{"formula": "non-crystalline In-Zn oxide of metal composition In:Zn = 2:1", "case": "O atom (neighbours Zn at 2.04 Å (which has 4 O), In at 2.15 Å (6 O), In at 2.17 Å (5 O), In at 2.42 Å (6 O); 3.99 Å from the defect) at an O vacancy holding one H (charge +1; as H on metal; the missing O was bonded to 3 In; nearest metals In at 2.1 Å, In at 2.2 Å, In at 2.5 Å, Zn at 3.1 Å and Zn at 3.1 Å)", "xc": "LAK ΔSCF on r2SCAN geometries", "remark": "not checked against measurements; a learned potential made the glass; without the cell's charged background, about 0.2 eV higher per unit of positive charge", "ΔBE(O 1s) relative to the O mean in the defect-free film [eV]": 0.64}
{"formula": "monoclinic HfO2(-111) hydroxylated to 2.3 bridged and 2.3 terminal OH groups/nm²", "case": "O atom (in C10H14IrO4; bonded to C and Ir; one of 3 alike) of the adsorbed product of the step O-H* + Ir(acac)3 → O-Ir(acac)2* + Hacac, adsorbate coverage of 0.76 per nm²", "xc": "r2SCAN ΔSCF on r2SCAN+rVV10 geometries", "remark": "not checked against measurements; the product may have lower forms", "core-level O 1s binding-energy shift (relative to O bonded to C and Ir in gaseous Ir(acac)3) [eV]": 0.29, "initial-state part of the O 1s shift (relative to O bonded to C and Ir in gaseous Ir(acac)3) [eV]": 1.14, "final-state (screening) part of the O 1s shift (relative to O bonded to C and Ir in gaseous Ir(acac)3) [eV]": -0.85}
{"formula": "N-incorporated SiO2 on the polar surfaces of 4H-SiC", "case": "O atom (bonded to 2 Si at 1.59 to 1.61 Å with an angle of 138°; 4.2 Å from the defect's centre; 3.0 Å into the amorphous SiO2 from the interface at the Si face (0001) of 4H-SiC) at interstitial H (charge +1; 1.4 Å into the amorphous SiO2 from the interface at the Si face (0001) of 4H-SiC) in a stack", "xc": "r2SCAN ΔSCF on HSE06 geometries", "remark": "atoms' shifts narrowly missed their lab check; one small model of the interface", "O 1s CLS vs. the same atom with the defect absent [eV]": 0.40}
{"formula": "amorphous SiO2 between Ru(0001) electrodes with 1.1 more O per nm²", "case": "O atom (bonded to 1 Nb at 1.98 Å and 3 Ru at 2.14 to 2.20 Å; bonded to the added Nb; 1.5 Å outside the electrode's outer plane) at Nb on Si's site (2.5 Å into the amorphous SiO2 from the electrode's outer plane) in a stack", "xc": "r2SCAN ΔSCF", "remark": "atoms' shifts narrowly missed their lab check; one small model of the interface", "O 1s CLS vs. the same atom with the defect absent [eV]": 0.00}
{"formula": "amorphous In-Ga-Zn-O (In:Ga:Zn = 3:2:1)", "case": "random atom, non-defective", "xc": "r2SCAN ΔSCF", "remark": "not checked against measurements; a learned potential made the glass", "mean O 1s binding energy of the 4 sites bound to 2 In, 1 Ga and 1 Zn minus that of all O atoms in the defect-free film [eV]": 0.22, "O 1s core-level binding energy shift relative to the O average in the defect-free film, averaged over the 3 sites bonded to 2 In and 1 Zn [eV]": -0.40, "O 1s core-level binding energy shift relative to the O average in the defect-free film, averaged over the 7 sites bonded to 3 In and 1 Ga [eV]": 0.00, "O 1s core-level binding energy shift relative to the O average in the defect-free film, averaged over the 5 sites bonded to 3 In and 1 Zn [eV]": -0.12, "site-averaged O 1s CLS in 4-fold indium coordination (5 sites, site BE minus mean O BE in the defect-free film) [eV]": -0.27, "O 1s core-level binding energy shift relative to the O average in the defect-free film, averaged over the 3 sites bonded to 1 In and 2 Ga [eV]": -0.41}
{"formula": "amorphous In-Ga-Zn-O (In:Ga:Zn = 2:1:3)", "case": "O atom (neighbours Zn at 1.93 Å (which has 4 O), Zn at 1.95 Å (4 O), Zn at 2.00 Å (4 O), In at 2.22 Å (5 O)), melt-quench model no. 5, without defects", "xc": "r2SCAN ΔSCF", "remark": "not checked against measurements; a learned potential made the glass", "ΔBE(O 1s) relative to the O mean in the defect-free film [eV]": -0.26}
{"formula": "amorphous Ga2O3 (a-Ga2O3)", "case": "O atom (neighbours Ga at 1.83 Å (which has 4 O), Ga at 1.88 Å (4 O), Ga at 2.02 Å (4 O); H at 2.23 Å; 2.1 Å from the defect) at an O vacancy holding one H (charge +1; as H on metal; the missing O was bonded to 3 Ga; nearest metals Ga at 1.7 Å, Ga at 1.9 Å, Ga at 2.3 Å, Ga at 3.0 Å and Ga at 3.7 Å)", "xc": "HSE06 ΔSCF on r2SCAN geometries", "remark": "not checked against measurements; a learned potential made the glass; without the cell's charged background, about 0.2 eV higher per unit of positive charge", "ΔBE(O 1s) relative to the O mean in the defect-free film [eV]": 0.19}
{"formula": "La-doped HfO2/SiO2 on Si(001)", "case": "O atom (bonded to 1 Si at 1.59 Å and 1 La at 2.25 Å with an angle of 143°; 3.7 Å from the defect's centre; 0.6 Å into the amorphous SiO2 from the SiO2/HfO2 interface nearest the channel's upper face) at an O vacancy with added H (charge +1; at the SiO2/HfO2 interface nearest the channel's upper face) in a stack", "xc": "PBEsol ΔSCF on HSE06 geometries", "remark": "atoms' shifts narrowly missed their lab check; one small model of the interface; includes a wider rearrangement of the stack; atoms move off their sites", "O 1s CLS vs. the same atom with the defect absent [eV]": -1.95, "initial-state term of ΔEB(O 1s) relative to the same atom in the defect-free model [eV]": -1.69, "final-state contribution to the O 1s core-level shift relative to the same atom without the defect [eV]": -0.26}
{"formula": "non-crystalline Ga-Zn oxide of metal composition Ga:Zn = 2:1", "case": "O atom (of a hydroxyl; neighbours Ga at 1.90 Å (which has 4 O), Ga at 1.93 Å (4 O); H at 1.000 Å; 1.0 Å from the defect) at interstitial H (charge +1; as a hydroxyl; nearest metals Ga at 2.4 Å, Zn at 2.5 Å, Ga at 2.5 Å, Ga at 2.6 Å and Zn at 3.3 Å)", "xc": "HSE06 ΔSCF on r2SCAN geometries", "remark": "a learned potential made the glass; without the cell's charged background, about 0.2 eV higher per unit of positive charge", "ΔBE(O 1s) relative to the O mean in the defect-free film [eV]": 1.95}
{"formula": "a-Al2O3/a-InGaZn4O7 stack", "case": "O atom (bonded to 2 Al at 1.74 to 1.76 Å and 1 Zn at 1.93 Å; bonded to the added Zn; 3.1 Å into the amorphous Al2O3 from the interface) at Zn on Al's site (charge -1; 2.1 Å into the amorphous Al2O3 from the interface) in a stack", "xc": "HSE06 ΔSCF", "remark": "atoms' shifts narrowly missed their lab check; one small model of the interface", "O 1s CLS vs. the same atom with the defect absent [eV]": -1.16}
{"formula": "a-HfO2/a-In3GaZn2O8 stack", "case": "O atom (bonded to 1 Zn at 1.98 Å and 2 Hf at 2.02 to 2.04 Å; 2.2 Å from the defect's centre; 1.5 Å into the amorphous HfO2 from the interface) at an O vacancy with added NH (charge +2; 0.4 Å into the amorphous In3GaZn2O8 from the interface) in a stack", "xc": "PBEsol ΔSCF on HSE06 geometries", "remark": "atoms' shifts narrowly missed their lab check; one small model of the interface; includes a wider rearrangement of the stack; the passivant doesn't stay bonded at the defect; a lower structure may be missing", "O 1s core-electron binding energy shift (ΔCEBE), zeroed at the interior average of the amorphous HfO2 film without the defect [eV]": -0.18, "oxygen 1s chemical shift excluding final-state screening, referred to the average photoemission line inside the amorphous HfO2 film without the defect [eV]": -0.16, "total minus initial-state O 1s BE shift, both measured from the mean line inside the amorphous HfO2 with the defect absent [eV]": -0.02}
{"formula": "non-crystalline In-Zn oxide of metal composition In:Zn = 1:2", "case": "O atom (of a hydroxyl; neighbours In at 2.15 Å (which has 6 O), In at 2.16 Å (5 O); H at 1.005 Å; 1.01 Å from the defect) at interstitial H (charge +1; as a hydroxyl; nearest metals Zn at 2.2 Å, In at 2.5 Å, In at 2.7 Å, Zn at 2.8 Å and Zn at 2.9 Å)", "xc": "HSE06 ΔSCF on r2SCAN geometries", "remark": "a learned potential made the glass; without the cell's charged background, about 0.2 eV higher per unit of positive charge", "ΔBE(O 1s) relative to the O mean in the defect-free film [eV]": 0.76}